{"formula": "Cd2Hg4Se3S3", "sg": "P1, triclinic", "xc": "HSEsol", "remark": "doubtful: it includes the strain energy of another functional's geometry", "energy of mixing from CdHg2S3 and CdHg2Se3 in the Cmc21 structure [meV/atom]": -0.407}